Simulation summary

Crystal & Symmetry & System & Theory & Cu–Cu distance for the most elongated Cu–Cu neighbor pair under 0% shear strain [angstrom] & Cu–Cu distance for the most elongated Cu–Cu neighbor pair under 1.4% shear strain [angstrom] & Cu–Cu distance for the most elongated Cu–Cu neighbor pair under 3.5% shear strain [angstrom] & Cu–Cu distance for the most elongated Cu–Cu neighbor pair under 7% shear strain [angstrom] & Cu–Cu distance for the most elongated Cu–Cu neighbor pair under 10.5% shear strain [angstrom] & Cu–Cu distance for the most elongated Cu–Cu neighbor pair under 12.2% shear strain [angstrom] \\
\hline
Cu & Fm-3m, no. 225 & pure shear stress on the (110) plane in the [1-10] direction & r2SCAN & 2.527 & 2.536 & 2.551 & 2.579 & 2.610 & 2.626 \\